Simulation summary

Formula, Symmetry, Method, Result
Pt₂RhTa₃, P4/mmm, r²SCAN, energy of formation -0.62 eV/atom
MgSiPAs, Cc, PBEsol, elastic Debye temperature 371.7 K